Task: estimate the DFT-r2SCAN result for Ba2GdNbO6 in I4/m.
Answer: phonon free energy F_ph(50 K) 50 meV atom⁻¹, phonon free energy F_ph(100 K) 46 meV atom⁻¹, phonon free energy F_ph(200 K) 32 meV atom⁻¹, phonon free energy F_ph(298 K) 8 meV atom⁻¹, phonon free energy F_ph(600 K) -104 meV atom⁻¹ and phonon free energy F_ph(1000 K) -310 meV atom⁻¹

Q: What does DFT-r2SCAN give for Ag3O in P-31m?
A: The phonon free energy F_ph(50 K) is 28 meV atom⁻¹, the phonon free energy F_ph(100 K) is 23 meV atom⁻¹, the phonon free energy F_ph(200 K) is 0.0 meV atom⁻¹, the phonon free energy F_ph(298 K) is -34 meV atom⁻¹, the phonon free energy F_ph(600 K) is -181 meV atom⁻¹ and the phonon free energy F_ph(1000 K) is -435 meV atom⁻¹.

Task: estimate the DFT-r2SCAN result for rhombohedral magnesium zirconate in R3c, rhombohedral.
Answer: phonon free energy F_ph(50 K) 69 meV atom⁻¹, phonon free energy F_ph(100 K) 68 meV atom⁻¹, phonon free energy F_ph(200 K) 61 meV atom⁻¹, phonon free energy F_ph(298 K) 48 meV atom⁻¹, phonon free energy F_ph(600 K) -30 meV atom⁻¹ and phonon free energy F_ph(1000 K) -188 meV atom⁻¹

Task: estimate the DFT-r2SCAN result for tetragonal strontium gallium tantalate in I4/m, tetragonal.
Answer: phonon free energy F_ph(50 K) 59 meV atom⁻¹, phonon free energy F_ph(100 K) 57 meV atom⁻¹, phonon free energy F_ph(200 K) 46 meV atom⁻¹, phonon free energy F_ph(298 K) 27 meV atom⁻¹, phonon free energy F_ph(600 K) -69 meV atom⁻¹ and phonon free energy F_ph(1000 K) -253 meV atom⁻¹

Task: estimate the r²SCAN+U result for rhombohedral NiScF6 in R-3, rhombohedral.
Answer: phonon free energy F_ph(50 K) 54 meV atom⁻¹, phonon free energy F_ph(100 K) 52 meV atom⁻¹, phonon free energy F_ph(200 K) 41 meV atom⁻¹, phonon free energy F_ph(298 K) 22 meV atom⁻¹, phonon free energy F_ph(600 K) -76 meV atom⁻¹ and phonon free energy F_ph(1000 K) -263 meV atom⁻¹

Q: What does r²SCAN+rVV10 give for orthorhombic Ba6As3O in Cmc2_1, orthorhombic?
A: The phonon free energy F_ph(50 K) is 18 meV atom⁻¹, the phonon free energy F_ph(100 K) is 10 meV atom⁻¹, the phonon free energy F_ph(200 K) is -22 meV atom⁻¹, the phonon free energy F_ph(298 K) is -64 meV atom⁻¹, the phonon free energy F_ph(600 K) is -240 meV atom⁻¹ and the phonon free energy F_ph(1000 K) is -532 meV atom⁻¹.

Task: estimate the DFT-r2SCAN result for rhombohedral CuInAl4S8 in R3m, rhombohedral.
Answer: phonon free energy F_ph(50 K) 47 meV atom⁻¹, phonon free energy F_ph(100 K) 45 meV atom⁻¹, phonon free energy F_ph(200 K) 33 meV atom⁻¹, phonon free energy F_ph(298 K) 12 meV atom⁻¹, phonon free energy F_ph(600 K) -92 meV atom⁻¹ and phonon free energy F_ph(1000 K) -289 meV atom⁻¹

Q: What does DFT-r2SCAN give for SrCaSi in Pnma?
A: The phonon free energy F_ph(50 K) is 28 meV atom⁻¹, the phonon free energy F_ph(100 K) is 23 meV atom⁻¹, the phonon free energy F_ph(200 K) is 2 meV atom⁻¹, the phonon free energy F_ph(298 K) is -30 meV atom⁻¹, the phonon free energy F_ph(600 K) is -171 meV atom⁻¹ and the phonon free energy F_ph(1000 K) is -419 meV atom⁻¹.

Task: estimate the DFT-r2SCAN result for Zr5Sb3S in P63/mcm.
Answer: phonon free energy F_ph(50 K) 29 meV atom⁻¹, phonon free energy F_ph(100 K) 25 meV atom⁻¹, phonon free energy F_ph(200 K) 5 meV atom⁻¹, phonon free energy F_ph(298 K) -26 meV atom⁻¹, phonon free energy F_ph(600 K) -163 meV atom⁻¹ and phonon free energy F_ph(1000 K) -405 meV atom⁻¹

Q: What does DFT-r2SCAN give for orthorhombic In2SiO5 in Pnnm, orthorhombic?
A: The phonon free energy F_ph(50 K) is 77 meV atom⁻¹, the phonon free energy F_ph(100 K) is 75 meV atom⁻¹, the phonon free energy F_ph(200 K) is 66 meV atom⁻¹, the phonon free energy F_ph(298 K) is 51 meV atom⁻¹, the phonon free energy F_ph(600 K) is -31 meV atom⁻¹ and the phonon free energy F_ph(1000 K) is -193 meV atom⁻¹.

Q: What does r²SCAN+rVV10 give for monoclinic CuVO(SeO3)2 in P2_1/c, monoclinic?
A: The phonon free energy F_ph(50 K) is 70 meV atom⁻¹, the phonon free energy F_ph(100 K) is 68 meV atom⁻¹, the phonon free energy F_ph(200 K) is 58 meV atom⁻¹, the phonon free energy F_ph(298 K) is 41 meV atom⁻¹, the phonon free energy F_ph(600 K) is -46 meV atom⁻¹ and the phonon free energy F_ph(1000 K) is -216 meV atom⁻¹.

Task: estimate the DFT-r2SCAN result for tetragonal AgAu2O4 in I4_1/a, tetragonal.
Answer: phonon free energy F_ph(50 K) 60 meV atom⁻¹, phonon free energy F_ph(100 K) 58 meV atom⁻¹, phonon free energy F_ph(200 K) 45 meV atom⁻¹, phonon free energy F_ph(298 K) 25 meV atom⁻¹, phonon free energy F_ph(600 K) -73 meV atom⁻¹ and phonon free energy F_ph(1000 K) -260 meV atom⁻¹

Task: estimate the DFT-r2SCAN result for monoclinic calcium amide in P2_1/c, monoclinic.
Answer: phonon free energy F_ph(50 K) 193 meV atom⁻¹, phonon free energy F_ph(100 K) 192 meV atom⁻¹, phonon free energy F_ph(200 K) 185 meV atom⁻¹, phonon free energy F_ph(298 K) 173 meV atom⁻¹, phonon free energy F_ph(600 K) 108 meV atom⁻¹ and phonon free energy F_ph(1000 K) -19 meV atom⁻¹

Task: estimate the r²SCAN+rVV10 result for LaAuSb in P63/mmc.
Answer: phonon free energy F_ph(50 K) 17 meV atom⁻¹, phonon free energy F_ph(100 K) 9 meV atom⁻¹, phonon free energy F_ph(200 K) -21 meV atom⁻¹, phonon free energy F_ph(298 K) -63 meV atom⁻¹, phonon free energy F_ph(600 K) -236 meV atom⁻¹ and phonon free energy F_ph(1000 K) -526 meV atom⁻¹

Q: What does DFT-r2SCAN give for tetragonal MgAs4 in P4_12_12, tetragonal?
A: The phonon free energy F_ph(50 K) is 32 meV atom⁻¹, the phonon free energy F_ph(100 K) is 28 meV atom⁻¹, the phonon free energy F_ph(200 K) is 10 meV atom⁻¹, the phonon free energy F_ph(298 K) is -20 meV atom⁻¹, the phonon free energy F_ph(600 K) is -153 meV atom⁻¹ and the phonon free energy F_ph(1000 K) is -388 meV atom⁻¹.

Q: What does DFT-r2SCAN give for monoclinic Li3Ba2TaN4 in C2/c, monoclinic?
A: The phonon free energy F_ph(50 K) is 59 meV atom⁻¹, the phonon free energy F_ph(100 K) is 57 meV atom⁻¹, the phonon free energy F_ph(200 K) is 44 meV atom⁻¹, the phonon free energy F_ph(298 K) is 23 meV atom⁻¹, the phonon free energy F_ph(600 K) is -78 meV atom⁻¹ and the phonon free energy F_ph(1000 K) is -268 meV atom⁻¹.